First-principles data

- rutile-type SiO2: revPBE+D3(BJ) (remark: doubtful: it includes the strain energy of another functional's geometry) relative energy vs. the P41212 polymorph 37.84 meV atom⁻¹
- tetragonal SnF2 (P42/mnm): PBE (remark: doubtful) relative energy vs. the P41212 polymorph 79.96 meV atom⁻¹